| formula | symmetry | system | functional | remark | result | lab value |
|---|---|---|---|---|---|---|
| Bi₂Ge₂O₇ | #227 | - | MACE-MPA-0 (machine-learned potential) | - | volume 12.2 Å³ per atom | - |
| MgSn₂Bi₂ | #36 | - | PET-MAD-S 1.6 (machine-learned potential) | doubtful | volume 28.6 Å³ per atom | - |
| cubic perovskite calcium manganite | - | - | optB88-vdW | not the ground state | density of states within about 0.2 eV of the Fermi level 0.420 states/eV per atom; spin polarisation near the Fermi level 88.88 %; largest spin moment on one atom 2.552 μB | CaMnO3 (perovskite, Pnma): ordered moment 2.6 μB (for Mn, neutron diffraction) |
| CO2 | P6222 | - | mTASK | doubtful | hole mass (harmonic mean over directions) 1.694 m_e | - |
| rock salt tantalum carbide | #225 | +0.8% (001) biaxial strain | MACE-MPA-0 (machine-learned potential) | - | energy relative to the unstrained cell 3.602 meV/atom; mean in-plane stress, positive in tension 6.350 GPa | - |
| C14H12N2S4 | P-1 | at 2 GPa | HSE06+D3 | doubtful | electron effective mass 1.80 electron masses | - |
| C7H11NO5 | P-1 | +2% uniaxial strain along [010] | r²SCAN | doubtful | electron effective mass 6.65 electron masses | - |
| MnAu3 | I4/mmm | - | MS-B86bl | not the ground state | magnetic moment 1.13 μB per atom | - |